First-principles data

1. low-density a-InGaZnO4 (ρ = 4.75 g/cm³), Ga atom (bonded to 5 O at 1.83 to 2.12 Å), sample 6, generated by quenching, no defect introduced: r2SCAN with semicore states (remark: such values missed their lab check; a learned potential made the glass) ⁷¹Ga C_Q -19.5 MHz